First-principles data

When LaCu3Fe4O12 (space group Im-3) (at 600 K) is calculated with r2SCAN+U, the κph is 6.4 W m-1 K-1, the lattice thermal conductivity at a crystallite size of 100 nm is 4.3 W m-1 K-1 and the lattice heat diffusivity is 1.7 mm²/s.
When hole-type charge carriers in monoclinic GeSe₂O₆ (space group P2₁/c) is calculated with HSE06 with spin–orbit coupling (remark: The holes are so heavy that they may hop rather than move in bands, which the calculation assumes), the S (900 K, doping 1e+18 cm⁻³) is 856 μV K⁻¹, the S (900 K, doping 1e+19 cm⁻³) is 658 μV K⁻¹, the S (900 K, doping 1e+20 cm⁻³) is 459 μV K⁻¹ and the S (900 K, doping 1e+21 cm⁻³) is 261 μV K⁻¹.
We ran r2SCAN with spin–orbit coupling on Sc4CoPt3 (space group I4/mmm) and found that its magnetic anisotropy constant K is -0.16 MJ/m³ and its magnetocrystalline anisotropy energy is -0.13 meV per magnetic atom.
We ran r2SCAN+rVV10 with HSE06 band edges on a tetragonal hafnium oxide (001)/palladium diselenide (001) stack and found that its electron barrier from PdSe₂ into HfO₂ is 2.23 eV.
We ran r²SCAN on TlMnPaO6 (space group P312) and found that its formation energy relative to the convex hull is 116 meV per atom.
We ran r2SCAN with spin–orbit coupling on electron carriers in monoclinic CuRb₃O₂ (space group P2₁/c) and found that its S (900 K, doping 1e+21 cm⁻³) is -63 μV K⁻¹.
When the 197Au Mössbauer spectrum of NiCu4Au (space group C2/m) is calculated with r²SCAN, the Au quadrupole splitting is -1.10 mm/s, the EFG tensor eigenvalue Vzz for Au is -9.84 ×10²¹ V/m² and the Au-site field-gradient asymmetry parameter is 0.58.
We ran r2SCAN with spin–orbit coupling on tetragonal CoMnY₂Si₂ (space group P4̄m2) and found that its m_orb(Y) for M ∥ c is -0.006 μ_B, its m_orb(Mn) for M ∥ c is 0.011 μ_B, its orbital moment of Y for a-axis magnetisation is -0.005 μ_B and its orbital moment of Mn for a-axis magnetisation is 0.019 μ_B.